First-principles data

crystal	system	functional	remark	result
monolayer SnS₂ supported by a polar CuGaP₂Se₆ monolayer	(√3×√3)R30° on (1×1), polar layer strained to fit, with SnS₂ on its Cu-bearing face and its dipole pointing toward that face	optB86b-vdW	not checked against measurements; sensitive to the choice of valence shells	interlayer binding energy 21.65 meV Å⁻²; interlayer distance between facing atomic planes 3.070 angstrom
bilayer of boron phosphide on WSSe (Se-W-S from the bottom) sliding from AbA Ba to AbA Cb stacking	site order bottom to top, uppercase = anion, coherently strained layers	r2SCAN+rVV10	not checked against measurements	interlayer binding energy (in AbA Cb stacking) 19.88 meV/Å²; sliding barrier (out of AbA Cb stacking) 24.90 meV per unit cell; sliding barrier per area (out of AbA Cb stacking) 2.778 meV/Å²; sliding barrier (out of AbA Ba stacking) 0.40 meV per unit cell; peak interlayer shear stress (out of AbA Cb stacking) 513 MPa
5-layer WSe₂ in AbA BaB CbC BcB CbC stacking	stacking sequence read from the bottom up, capital letters denote anions	optB86b-vdW	not checked against measurements; sensitive to the choice of valence shells	interlayer binding energy per unit area per interface 25.28 meV Å⁻²
bilayer of GaSe-type GaInS2 (S-Ga-In-S from the bottom) on HfSe2 sliding from AbC AbbA to AbC BccB stacking	site order bottom to top, uppercase = anion, coherently strained layers	optB86b-vdW	not checked against measurements; sensitive to the choice of valence shells	interlayer binding energy (in AbC AbbA stacking) 20.83 meV/Å²; energy barrier to sliding out of AbC AbbA stacking 27.01 meV per unit cell; ΔE/A for sliding out of AbC AbbA stacking 2.246 meV Å⁻²; sliding barrier per unit cell out of AbC BccB stacking 6.74 meV per unit cell; peak interlayer shear stress (out of AbC AbbA stacking) 456 MPa
a 3-layer stack of α-In2Se3-type Ga2Se3 (fourfold side down) in AbBcA BcCaB CaAbC stacking	sites lettered from the bottom, anions in capitals	DFT (LDA)	not checked against measurements; rough, as the gap is nearly or fully closed; the LDA lacks long-range dispersion	interlayer binding energy per unit area per interface 11.39 meV Å⁻²
vertical heterostructure of bottom MoSe₂ (AbA), middle WSe₂ (BcB) and top MoSe₂ (CbC) monolayers	site order bottom to top, uppercase = anion, coherently strained layers	optB86b-vdW	not checked against measurements; sensitive to the choice of valence shells	interlayer binding energy per unit area per interface 25.01 meV Å⁻²
bilayer of GaSe-type Ga2SSe (S-Ga-Ga-Se from the bottom) on GaS sliding from AbbA BccB to AbbA CaaC stacking	site order bottom to top, uppercase = anion, coherently strained layers	optB86b-vdW	not checked against measurements; sensitive to the choice of valence shells	interlayer binding energy (in AbbA BccB stacking) 19.01 meV/Å²; sliding barrier (out of AbbA BccB stacking) 14.72 meV per unit cell; sliding barrier per area (out of AbbA BccB stacking) 1.285 meV/Å²; sliding barrier (out of AbbA CaaC stacking) 14.48 meV per unit cell; peak interlayer shear stress (out of AbbA BccB stacking) 307 MPa
bilayer of HfSSe (Se-Hf-S from the bottom) on GaSe sliding from AbbA BaC to AbbA CbA stacking	site order bottom to top, uppercase = anion, coherently strained layers	rev-vdW-DF2	not checked against measurements; sensitive to the choice of valence shells	interlayer binding energy (in AbbA CbA stacking) 17.73 meV/Å²; energy barrier for interlayer sliding away from AbbA CbA stacking 22.38 meV per unit cell; sliding barrier per area (out of AbbA CbA stacking) 1.860 meV/Å²; interlayer sliding barrier out of the AbbA BaC stacking 7.60 meV per unit cell; peak interlayer shear stress (out of AbbA CbA stacking) 392 MPa